DFT results

We ran PBEsol on wurtzite-type AlN with lutetium substituted on 8.33% of the cation sites ((0001) film, +1% epitaxial strain, one Al44Lu4N48 SQS supercell) (remark: not checked against measurements) and found that its static permittivity perpendicular to c (at fixed strain) is 8.86 and its static permittivity along c (at fixed strain) is 10.94.
When wurtzite AlN co-doped with Ca (25% of cation sites) and Ti (25% of cation sites) (σ = 0, single SQS configuration, Al24Ca12Ti12N48) is calculated with HSE06, the static permittivity perpendicular to c (at fixed strain) is 10.73 and the static permittivity along c (at fixed strain) is 13.25.
We ran r2SCAN on wurtzite GaN co-doped with Ca (16.7% of cation sites) and Zr (16.7% of cation sites) (σ = 0, single SQS configuration, Ga32Ca8Zr8N48) (remark: not checked against measurements) and found that its static permittivity perpendicular to c (at fixed strain) is 11.64 and its static permittivity along c (at fixed strain) is 14.63.
When wurtzite-type Al0.75Sc0.25N with indium substituted on 2.08% of the cation sites (σ = 0, single SQS configuration, Al35Sc12InN48) is calculated with PBEsol, the static permittivity perpendicular to c (at fixed strain) is 9.67 and the static permittivity along c (at fixed strain) is 12.75.
When wurtzite ZnO with Be on 25% of the cation sites ((0001) film at +1% biaxial strain, one quasi-random Zn36Be12O48 cell) is calculated with PBEsol (remark: not checked against measurements), the static permittivity perpendicular to c (at fixed strain) is 9.56 and the static permittivity along c (at fixed strain) is 10.58.
When wurtzite-type GaN with neodymium substituted on 4.17% of the cation sites (σ = 0, single SQS configuration, Ga46Nd2N48) is calculated with r2SCAN+rVV10 (remark: not checked against measurements), the static permittivity perpendicular to c (at fixed strain) is 10.07 and the static permittivity along c (at fixed strain) is 11.16.
We ran PBEsol on wurtzite GaN with Si on 6.25% of the cation sites and compensating vacancies on 2.08% of the cation sites (stress-free, one quasi-random Ga44Si3N48 cell) (remark: not checked against measurements) and found that its static permittivity perpendicular to c (at fixed strain) is 10.24 and its static permittivity along c (at fixed strain) is 11.22.
We ran LDA on wurtzite ZnO co-doped with Na (4.17% of cation sites) and Ga (4.17% of cation sites) (σ = 0, single SQS configuration, Zn44Na2Ga2O48) (remark: not checked against measurements) and found that its static permittivity perpendicular to c (at fixed strain) is 9.19 and its static permittivity along c (at fixed strain) is 9.98.